Simulation summary

[DFT (r2SCAN)] Sr2Al2TiGeO6(BO3)2 (#147): calculated density = 4.00 g cm⁻³, energy relative to competing phases = 35 meV/atom, E_coh = 6.26 eV/atom
[DFT (r2SCAN)] Ac2BeO4 (P21/c): optical dielectric constant = 4.30, min. optical phonon freq. (Γ point) = 52 1/cm, frequency of the highest optical mode at the Γ point (LO–TO splitting included) = 845 1/cm, average frequency ω_avg of the polar lattice vibrations = 91 1/cm